Computed values

1. Cd4HgTe5 (I-4): PET-MAD-S 1.6 (machine-learned potential) (remark: without LO-TO splitting) ω_max(Γ) 144 cm^-1
2. molybdenum rhenium sulfide MoReS4 (Pm): PBE+D3(BJ) (remark: without LO-TO splitting) ω_max(Γ) 402 cm^-1
3. indium gallium aluminum antimonide InGa2Al2Sb5 (R3m): DFT-PBEsol (remark: without LO-TO splitting) ω_max(Γ) 318 cm^-1
4. Fe5Ni (Cmmm): SevenNet-0 (machine-learned potential) (remark: without LO-TO splitting) ω_max(Γ) 271 cm^-1
5. LuYNi2In intermetallic (Amm2): MACE-MPA-0 (machine-learned potential) (remark: without LO-TO splitting) ω_max(Γ) 200 cm^-1
6. F1 Li4 N1 (I41/a): PBEsol+D3 (remark: without LO-TO splitting) ω_max(Γ) 665 cm^-1
7. magnesium mercury zinc telluride MgHgZnTe3 (P3m1): DFT-PBE (remark: without LO-TO splitting) ω_max(Γ) 262 cm^-1
8. Bi2 Sb4 Te9 (C2/m): PET-OMat-S+D3(BJ) (machine-learned potential) (remark: without LO-TO splitting) ω_max(Γ) 159 cm^-1
9. cesium rubidium hydride CsRbH2 (R-3m): MACE-MPA-0 (machine-learned potential) (remark: without LO-TO splitting) ω_max(Γ) 745 cm^-1
10. Ti2AgCu intermetallic (P4mm): EAM (force field) (remark: doubtful: it relaxed to a cell whose proportions differ from the given one's by over 8%; without LO-TO splitting) ω_max(Γ) 264 cm^-1
11. titanium nickel silicide TiNiSi (P4/nmm): DFT-PBE (remark: without LO-TO splitting) ω_max(Γ) 393 cm^-1
12. RuFe2Ni intermetallic (P4/mmm): MACE-MPA-0 (machine-learned potential) (remark: without LO-TO splitting) ω_max(Γ) 208 cm^-1
13. TiTaRu2 intermetallic (P4/mmm): PET-MAD-S 1.6 (machine-learned potential) (remark: without LO-TO splitting) ω_max(Γ) 235 cm^-1
14. platinum palladium silicide PtPdSi2 (Pmn21): PET-OMat-S (machine-learned potential) (remark: without LO-TO splitting) ω_max(Γ) 395 cm^-1
15. Bi5SbSeTe8 (Cm): MACE-MPA-0+D3(BJ) (machine-learned potential) (remark: without LO-TO splitting) ω_max(Γ) 164 cm^-1
16. platinum palladium silicide PtPd5Si3 (Amm2): PET-OMat-S (machine-learned potential) (remark: without LO-TO splitting) ω_max(Γ) 367 cm^-1
17. Al1 Ga2 P1 Sb2 (P3m1): DFT-PBEsol (remark: without LO-TO splitting) ω_max(Γ) 343 cm^-1
18. indium gallium arsenide InGa4As5 (R3m): DFT-PBE (remark: without LO-TO splitting) ω_max(Γ) 259 cm^-1
19. Pb5 Se1 Te4 (R-3m): MACE-MPA-0 (machine-learned potential) (remark: without LO-TO splitting) ω_max(Γ) 151 cm^-1
20. C2 Si1 Ta1 (R3m): PET-OMat-S (machine-learned potential) (remark: without LO-TO splitting) ω_max(Γ) 722 cm^-1
21. Mg4 Se3 Te1 (Cm): SevenNet-l3i5+D3(BJ) (machine-learned potential) (remark: without LO-TO splitting) ω_max(Γ) 304 cm^-1
22. magnesium zinc selenide Mg3ZnSe4 (R-3m): PET-MAD-S 1.6 (machine-learned potential) (remark: without LO-TO splitting) ω_max(Γ) 336 cm^-1
23. Fe4Ni (C2/m): PET-OMat-S (machine-learned potential) (remark: without LO-TO splitting) ω_max(Γ) 292 cm^-1
24. hafnium zirconium nitride HfZrN2 (P-6m2): DFT (LDA) (remark: without LO-TO splitting) ω_max(Γ) 673 cm^-1
25. titanium aluminum nitride TiAlN2 (P3m1): DFT-PBEsol (remark: without LO-TO splitting) ω_max(Γ) 672 cm^-1
26. Bi2 Sb2 Se3 Te3 (Pm): PBE+D4 (remark: without LO-TO splitting) ω_max(Γ) 178 cm^-1
27. indium gallium antimonide InGaSb2 (P3m1): SevenNet-0 (machine-learned potential) (remark: without LO-TO splitting) ω_max(Γ) 171 cm^-1
28. silver tetrachloroaluminate (C2/m): PET-OMat-S+D3(BJ) (machine-learned potential) (remark: without LO-TO splitting) ω_max(Γ) 403 cm^-1
29. In3Al2P5 (R3m): DFT-PBEsol (remark: without LO-TO splitting) ω_max(Γ) 439 cm^-1
30. indium gallium selenide InGaSe2 (R3m): PBE+D3(BJ) (remark: without LO-TO splitting) ω_max(Γ) 264 cm^-1
31. scandium indium nitride ScInN2 (R-3m): PET-OMat-S (machine-learned potential) (remark: without LO-TO splitting) ω_max(Γ) 600 cm^-1
32. CoCu intermetallic (C2/m): PET-OMat-S (machine-learned potential) (remark: without LO-TO splitting) ω_max(Γ) 275 cm^-1